We ran DFT (PBEsol) on intermetallic RuPt2AgAl4 (space group Pmmm, No. 47) and found that its density ρ is 10.27 g cm⁻³, its mean distance to the closest neighbouring atom is 2.626 Å, its lattice constant a is 3.075 Å, its lattice constant b is 5.871 Å, its c is 6.332 Å and its mean Ru-site bond distance (CN = 8) is 2.601 Å.
When lithium tungsten fluoride (Li2WF6) (space group P-31m, No. 162) (P-31m site ordering, fraction of unlike pairs = 33%) is calculated with DFT (r2SCAN), the density ρ is 5.376 g cm⁻³, the mean distance to the closest neighbouring atom is 2.001 Å, the lattice constant a is 5.742 Å and the c is 6.744 Å.
When CrCu5 (space group C2/m) is calculated with DFT (r2SCAN), the density ρ is 8.438 g cm⁻³, the mean distance to the closest neighbouring atom is 2.550 Å, the lattice constant a is 4.472 Å, the lattice constant b is 7.713 Å, the c is 4.463 Å and the conventional unit cell angle β is 109.1 deg.
When palladium cadmium antimonide (Pd5CdSb) (space group P4/mmm, No. 123) is calculated with DFT (r2SCAN), the density ρ is 10.50 g cm⁻³, the mean distance to the closest neighbouring atom is 2.694 Å, the lattice constant a is 4.065 Å, the c is 7.333 Å and the mean Cd-site bond distance (CN = 12) is 2.856 Å.
We ran hybrid DFT (HSE06) on cesium silver gold selenide (Cs6AgAuSe2) (space group P-6m2, No. 187) and found that its density ρ is 3.425 g cm⁻³, its mean distance to the closest neighbouring atom is 3.593 Å, its lattice constant a is 8.847 Å, its c is 9.014 Å and its mean Se-site bond distance (CN = 6) is 3.386 Å.
When Fr3HF2 (space group P-3m1, No. 164) is calculated with hybrid DFT (HSE06), the density ρ is 6.243 g cm⁻³, the mean distance to the closest neighbouring atom is 3.138 Å, the lattice constant a is 4.457 Å, the c is 10.95 Å and the mean F-site bond distance (CN = 6) is 3.123 Å.
We ran DFT (r2SCAN) on IrNiZn6 (space group Pmm2) and found that its density ρ is 10.13 g cm⁻³, its mean distance to the closest neighbouring atom is 2.566 Å, its lattice constant a is 4.238 Å, its lattice constant b is 5.245 Å, its c is 4.743 Å and its mean Ni-site bond distance (CN = 12) is 2.631 Å.
We ran DFT (r2SCAN) on ordered Pd2Al1.5Ga1.5 (space group Pm, No. 6) (Pm site ordering, fraction of unlike pairs = 50%) and found that its density ρ is 7.425 g cm⁻³, its mean distance to the closest neighbouring atom is 2.526 Å, its lattice constant a is 5.194 Å, its lattice constant b is 8.441 Å, its c is 7.302 Å and its conventional unit cell angle β is 90.02 deg.
When HgMn3Se3Te (space group P3m1, No. 156) (without spin polarization) is calculated with DFT (r2SCAN), the density ρ is 6.573 g cm⁻³ and the mean distance to the closest neighbouring atom is 2.458 Å.
When MnCu5As (space group P4/mmm) is calculated with DFT (PBEsol), the density ρ is 8.006 g cm⁻³, the mean distance to the closest neighbouring atom is 2.509 Å, the lattice constant a is 3.631 Å, the c is 7.043 Å and the mean As-site bond distance (CN = 8) is 2.485 Å.
We ran DFT (r2SCAN) on CaBSbO5 (space group P3_121, No. 152) and found that its density ρ is 4.149 g cm⁻³, its mean distance to the closest neighbouring atom is 1.731 Å, its lattice constant a is 7.001 Å, its c is 7.147 Å and its mean Sb-site bond distance (CN = 4) is 1.878 Å.
When Ag2HgZrS2Te2 (space group C2, No. 5) is calculated with DFT (r2SCAN), the density ρ is 5.930 g cm⁻³, the mean distance to the closest neighbouring atom is 2.569 Å, the lattice constant a is 13.67 Å, the lattice constant b is 6.175 Å, the c is 6.066 Å and the conventional unit cell angle β is 115.3 deg.